Calculated properties

When Zr interstitial impurity inside a free-standing octahedral (1T) ZrSe2 monolayer is calculated with HSE (remark: a shallow level, mostly set by the cell's size; depends on the cell's size; the same atoms are lower as another defect; such values missed their lab check), the ε(+/0) − Ev is 1.03 eV, the Ec − ε(+/0) is 0.18 eV and the Fermi-level position of the +1/0 charge-state transition, with the vacuum level as zero is -5.15 eV.

When an ordered monolayer of the carboxylic acid C13H26O2 (R-COOH → RCOO* + H*, R = dodecyl, H* on a surface anion) on pristine m-HfO2(-111) (2.29 molecules/nm², 1 per cell) is calculated with rev-vdW-DF2 (remark: this kind of calculation missed its lab check), the height of the monolayer's topmost atom above that of the uncoated surface, excluding hydrogen atoms is 7.8 angstrom.

We ran r²SCAN on an In atom (bonded to 6 O at 2.14 to 2.26 Å) (the higher in coupling of 2 such) in amorphous In-Ga-Zn oxide (In:Ga:Zn = 2:1:1) (defect-free, quenched sample 3) (remark: such values missed their lab check, which had only other elements; a learned potential made the glass) and found that its ¹¹⁵In quadrupolar coupling constant C_Q is 166 MHz and its quadrupolar asymmetry parameter ηQ is 0.67.

We ran r²SCAN on an In atom (bonded to 6 O; 3.13 Å from the defect) at interstitial H (charge -1; as a hydroxyl; nearest metals Ga at 2.3 Å, Zn at 2.5 Å, Zn at 2.6 Å, In at 3.0 Å and Zn at 3.1 Å) in amorphous InGaZnO4 (cooled at 3 K/ps) (remark: not checked against measurements; a learned potential made the glass; it may ionize in a larger cell; metals trap two of the electrons, and in HSE06 such forms are almost never as stable as charge +1; without the cell's charged background, about 0.2 eV higher per unit of positive charge; with the core hole its sign may differ) and found that its initial-state In 1s core-level binding energy shift relative to the In average in the defect-free film is -0.14 eV and its defect-induced initial-state shift in the In 1s binding energy of the same atom is -0.39 eV.